{"compound": "MnCo3Ni3", "space_group": "No. 176", "method": "HSE06 hybrid DFT", "density of states within about 0.4 eV of the Fermi level [states/eV per atom]": 0.406, "spin polarisation near the Fermi level [%]": -42.54, "largest spin moment on one atom [μB]": 3.919}
{"compound": "WOBr2I2", "space_group": "C2/m", "system": "S substituting for Br, 25% S", "method": "rVV10", "remark": "doubtful", "density of states within about 0.4 eV of the Fermi level [states/eV per atom]": 0.582}
{"compound": "Ba2Al3", "space_group": "P-1", "system": "Hg substituting for Al (site 1 of 2), 1 in 18", "method": "HSE06 hybrid DFT", "density of states within about 0.4 eV of the Fermi level [states/eV per atom]": 0.473}
{"compound": "Co2HfSi2", "space_group": "No. 139", "method": "MVS", "density of states within about 0.4 eV of the Fermi level [states/eV per atom]": 0.574}
{"compound": "Nb2CuZn3", "space_group": "No. 194", "system": "aluminum replacing zinc, 1 out of 18", "method": "r2SCAN meta-GGA", "density of states within about 0.4 eV of the Fermi level [states/eV per atom]": 0.781}
{"compound": "TaWS3Se", "space_group": "No. 6", "system": "tellurium replacing sulfur (site 6 of 6), 1 out of 12", "method": "optB88-vdW", "remark": "doubtful: the cells may differ in a second way, such as a distortion that only some of them made, so their differences needn't come from the stated change", "density of states within about 0.4 eV of the Fermi level [states/eV per atom]": 0.450}
{"compound": "Li3Ag2Cu", "space_group": "Amm2", "method": "HISS", "density of states within about 0.4 eV of the Fermi level [states/eV per atom]": 0.252}
{"compound": "La2VIr4Si3", "space_group": "No. 115", "system": "neutral iridium self-interstitial, 30-atom simulation cell", "method": "HISS", "density of states within about 0.4 eV of the Fermi level [states/eV per atom]": 0.329, "spin polarisation near the Fermi level [%]": -0.89, "largest spin moment on one atom [μB]": 1.769}